Computed values

With r2SCAN+rVV10, we obtain for a film of hexagonal Ti(0001) on rhombohedral YOF(0001) (remark: this method failed a lab check: work of separation) a work of interfacial separation of 0.915 J m-2.
Calculations on Re(0001) on ZrSiO4(100) (zircon structure) with r2SCAN+rVV10 (remark: this method failed a lab check: a work of adhesion's change between two substrates) yield a work of separation (WoS) of 1.13 J m-2, a work of adhesion (limited to the metal's work of cohesion) of 1.13 J m-2 and a contact angle of 130 deg.
With r2SCAN+rVV10, we obtain for a film of trigonal Ni2In3(0001) on tetragonal MnAl(201) a work of interfacial separation of 2.11 J m-2, a shortest interatomic distance across the interface of 2.56 Å and a V_CPD of 0.0425 eV.
Calculations on a film of cubic CaS(100) on trigonal SrMg2Sb2(0001) with r2SCAN+rVV10 yield a work of interfacial separation of 0.790 J m-2, a shortest interatomic distance across the interface of 2.56 Å and an interface dipole potential step ΔV of -0.823 eV.
With r2SCAN+rVV10, we obtain for a film of cubic CoSi2(111) on tetragonal MoO2(100), fit 3 a work of interfacial separation of 1.58 J m-2, a shortest interatomic distance across the interface of 1.64 Å and a V_CPD of -1.03 eV.
With r2SCAN+rVV10, we obtain for Fm-3m Al(110) on I-42d ZnSiAs2(110) (remark: this method failed a lab check: work of separation) a work of interfacial separation of 1.17 J m-2.
With r2SCAN+rVV10, we obtain for a film of rhombohedral GeSb2Te4(0001) on hexagonal BN(0001) a work of interfacial separation of 0.280 J m-2, a shortest interatomic distance across the interface of 3.82 Å and an interface dipole potential step ΔV of 0.262 eV.
With r2SCAN+rVV10, we obtain for a film of hexagonal TaB2(10-12) on tetragonal Zr2Si(211), fit 3 a work of interfacial separation of 3.98 J m-2, a shortest interatomic distance across the interface of 2.00 Å and a V_CPD of 0.978 eV.
With r2SCAN+rVV10, we obtain for P63/mmc La(0001) on Fm-3m NiSi2(111) a work of interfacial separation of 3.40 J m-2, a shortest interatomic distance across the interface of 2.98 Å and a V_CPD of -1.28 eV.
With r2SCAN+rVV10, we obtain for a film of hexagonal Y5Si3(10-10) on cubic Cu(110), fit 2 a work of interfacial separation of 3.06 J m-2, a shortest interatomic distance across the interface of 2.55 Å and a V_CPD of -1.52 eV.
Calculations on a film of tetragonal Ti4O5(100) on tetragonal Ba3In2O6(001) with r2SCAN+rVV10 (remark: this method failed a lab check: work of separation) yield a work of interfacial separation of 1.62 J m-2.
Calculations on Pm-3m ScPt(110) on P63/mmc MoSe2(0001) with r2SCAN+rVV10 (remark: this method failed a lab check: work of separation) yield a work of interfacial separation of 0.947 J m-2.
Calculations on a film of orthorhombic Si2CN4(100) on tetragonal InGaAs2(100) [zincblende (110)] with r2SCAN+rVV10 yield a work of interfacial separation of 0.871 J m-2, a shortest interatomic distance across the interface of 1.87 Å and an interface dipole potential step ΔV of 0.992 eV.
With r2SCAN+rVV10, we obtain for a film of hexagonal Dy(0001) on tetragonal CuAl2(110) a work of interfacial separation of 2.83 J m-2, a shortest interatomic distance across the interface of 2.76 Å and a V_CPD of -1.14 eV.
Calculations on P63/mmc WSe2(0001) on P31c Ge3N4(10-10) with r2SCAN+rVV10 yield a work of interfacial separation of 0.524 J m-2, a shortest interatomic distance across the interface of 2.59 Å and an interface dipole potential step ΔV of -1.15 eV.
Calculations on Fm-3m NdTe(100) on Im-3m W(100) with r2SCAN+rVV10 yield a work of interfacial separation of 2.92 J m-2, a shortest interatomic distance across the interface of 2.89 Å and a V_CPD of -1.36 eV.